PbFCl-type BaFI, (100) surface, 9.2 Å film
functional: RPBE
theoretical Eg^dir: 3.631 eV

Cd2Zn2Sn3GeO12 in R3
functional: DFT (PBEsol)
E_f: -1.56 eV atom⁻¹